At the PBEsol + a Boltzmann size-effect model level, V3B4 (Immm) (averaged over orientations, single crystal with fully diffuse surfaces) (remark: not checked against measurements; its bulk resistivity comes from a calculation that missed its lab check) shows a resistivity of a 5 nm wide square wire at 295 K of 26.7 uOhm cm, a resistivity of a 10 nm wide square wire at 295 K of 17.8 uOhm cm, a resistivity of a 20 nm wide square wire at 295 K of 13.2 uOhm cm and a resistivity of a 50 nm wide square wire at 295 K of 10.6 uOhm cm.

At the ωB97M-V/C-PCM//B3LYP-D4 level, the transformation of H2O2 plus Hf(OH)3(NH2) into NH3 plus Hf(OH)3(OOH) under aqueous conditions (undissociated molecules at 1 mol/L in pure water, no explicit solvent) (remark: checked against only a few measurements) shows a ΔG_rxn at 25 °C of -101.3 kJ/mol.

According to B3LYP-D4/C-PCM, the second transition state in the aqueous cleavage of the Si-N bond of Si(NH2)3-N(CH3)2 (a cluster model of SiCN) by acid hydrolysis with H3O⁺ (3 further explicit waters, etchant at 1 mol/L, associative path; at this point: 3 H transfers) has an interatomic distance r(Si-N) for the bond to the departing group of 2.124 Å and an unsigned wavenumber of the imaginary mode of 292 cm⁻¹.

According to PBEsol on HSE06 geometries, interstitial N next to interstitial O in 4H-SiC (P63mc) (4H polytype, charge +2, spin 1/2, about Cs symmetry, nucleus: C with 1 N at 1.39 Å and 3 Si at 1.85 to 1.97 Å, 1.39 Å from the atom with the most spin) has an A_iso(¹³C) of -4.70 MHz, a dipolar ¹³C hyperfine coupling constant T (A∥ = a_iso + 2T) of 10.1 MHz and a Voronoi spin population of the atom of 0.102 electrons.